PBEsol on HSE06 geometries predicts that the Ca_Hf defect in monoclinic hafnium oxide (charge -1, spin 1/2, about C1 symmetry, nucleus: Hf with 7 O at 2.04 to 2.20 Å, 2.09 Å from the atom with the most spin) (remark: this charge is never the stable one; the isotropic part lacks core polarization) has a ¹⁷⁷Hf Fermi contact hyperfine interaction of -15.6 MHz and a ¹⁷⁷Hf dipolar HFC A_dip (A∥ = A_iso + 2A_dip) of -0.43 MHz.